Simulation summary

[DFT-r2SCAN] TaNb4N5 in Cm: shortest Nb–neighbor distance in the first coordination shell = 2.228 Å, maximum first-shell Nb–neighbour separation r_max = 2.242 Å
[DFT-PBE] TaNb3As2P2 in Cm: shortest Nb–neighbor distance in the first coordination shell = 2.535 Å, maximum first-shell Nb–neighbour separation r_max = 2.629 Å
[PBE+D3(BJ)] NbSnPtS6 in Cm: shortest Nb–neighbor distance in the first coordination shell = 2.344 Å, maximum first-shell Nb–neighbour separation r_max = 2.645 Å
[DFT-PBEsol] Ta3Nb3C2N4 in Cm: shortest Nb–neighbor distance in the first coordination shell = 2.170 Å, maximum first-shell Nb–neighbour separation r_max = 2.233 Å